Computed values

We ran r2SCAN ΔSCF on r2SCAN+rVV10 geometries on an O atom (bonded to C and Si, and to Al of the surface; O-C 1.44 Å, O-Si 1.95 Å, O-surface Al 1.85 Å; one of 2 alike) of intact adsorbed Si(OEt)4 on bare (110) face of NiAl (coverage 1.08 per nm²) (remark: not checked against measurements; partly dissociated, with a bond stretched by over 18%) and found that its core-level O 1s binding-energy shift (relative to O bonded to C and Si in gaseous Si(OEt)4, after adding the adsorbate-free surface's work function) is -1.03 eV, its initial-state part of the O 1s shift (relative to O bonded to C and Si in gaseous Si(OEt)4, after adding the adsorbate-free surface's work function) is 1.61 eV and its final-state (screening) part of the O 1s shift (relative to O bonded to C and Si in gaseous Si(OEt)4, after adding the adsorbate-free surface's work function) is -2.64 eV. We ran r2SCAN with semicore states on a Ga atom (bonded to 4 O at 1.83 to 1.92 Å) in amorphous form of InGaZnO4 (defect-free, quenched sample 2) (remark: such values missed their lab check; a learned potential made the glass) and found that its C_Q(⁷¹Ga) is 31.2 MHz. We ran r2SCAN+rVV10 on MoO2Cl2 adsorbed on a full inhibitor layer of butylphosphonic acid (bound by BuPO3H2 → PC4H10O3* + ½ H2; 5.4 per nm²) on bare Cu(111) (1.48 nm² cell) (remark: not checked against measurements) and found that its adsorption energy for molecular (undissociated) adsorption, negative if favourable is -0.38 eV. We ran rev-vdW-DF2//r2SCAN+rVV10 on the reaction Hf-O-H* + SiH3(NiPr2) → Hf-O-SiH3* + HNiPr2 (next cycle's ligand exchange; following O-H* + HfCl4 → O-HfCl3* + HCl and then O-HfCl3* + H2O → O-HfCl2(OH)* + HCl and then O-HfCl2(OH)* + H2O → O-HfCl(OH)2* + HCl and then O-HfCl(OH)2* + H2O → O-Hf(OH)3* + HCl; the grafted Hf is bonded to one O and one OH of the surface) on OH-terminated α-cristobalite SiO2(101), 4.9 single SiOH/nm² (1.63 nm² cell) (remark: not checked against measurements) and found that its adsorption energy before reaction (negative if bound) is -0.77 eV, its energy change on going from the separated reactants to the separated products is -0.70 eV, its energy of the separated products relative to the separated reactants, at the best site found is -0.80 eV, its reaction energy to the adsorbed product state, referenced to the separated reactants, before desorption is -1.39 eV and its ΔE_des of the gaseous product is 0.69 eV. When SrSnO3 in its perovskite form ((001) film at -2% biaxial strain, space group P21/m) is calculated with DD-PBE0 on r2SCAN+rVV10 geometries (remark: not checked against measurements), the computed VBM–CBM gap is 4.4 eV. We ran r2SCAN+rVV10 on a gain peak (mostly the Si-H stretch of SiH bonded to three Si) in the infrared difference spectrum (after less before, reacting groups only, field normal to the surface, 20 cm-1 line width) of the step SiH2Cl2(g) → SiHCl2* + H* (at the two atoms of one dimer (bare Si and bare Si)) on silicon (001) (clean, 2x1 reconstruction) (2.4 nm² cell) (remark: not checked against measurements; this method's intensities are noisy on Si and Ge, and weak ones by twofold or more; the product may have lower forms) and found that its increase in infrared intensity per cell (equivalent single line of the same height) is 7.5 km/mol. When an individual Ta atom on the (110) surface of W is calculated with r2SCAN+rVV10, the nearest-neighbour distance to W at the preferred adsorption site is 2.52 Å, the Δz from the clean surface's topmost atom, at the most stable binding site is 1.92 Å, the q_Bader at the most stable adsorption site is 0.30 e and the adatom local spin magnetic moment, magnitude, by Hirshfeld analysis at the energetically most favorable site is 0.00 μ_B. When the surface reaction BO(ads) → B(ads) + O(ads) on Mo(111) is calculated with rev-vdW-DF2, the B-O bond length in the transition state (breaking bond) is 2.21 Å, the magnitude of the imaginary vibrational wavenumber at the saddle point, slab kept rigid is 31 cm⁻¹, the total net Bader charge of the adsorbed species in the TS geometry is -1.61 e and the E_ZPE(TS) − E_ZPE(IS) is -0.03 eV.